First-principles data

Formula & Space group & Case & Functional & Lowest optical phonon frequency at Γ (imaginary shown as negative) [1/cm] \\
\hline
orthorhombic Y$_{2}$AlN$_{3}$ & Immm, no. 71 & +2.4% equibiaxial strain in (010) & DFT (PBEsol) & -258.8 \\